DFT results

1. the reaction CCHCHC* → 2 CHC* on Ru(10-15): r2SCAN+rVV10//rev-vdW-DF2 (remark: the same calculation in rev-vdW-DF2 missed its lab check) energy barrier for the surface reaction from the adsorbed initial state 0.91 eV
2. dissociation step *Mo(CH3)Cl4 → *MoCl4 + *CH3 on the (321) facet of Mo: r2SCAN+rVV10//rev-vdW-DF2 (remark: the same calculation in rev-vdW-DF2 missed its lab check; only an estimate, as no saddle converged) energy barrier for the surface reaction from the adsorbed initial state 0.06 eV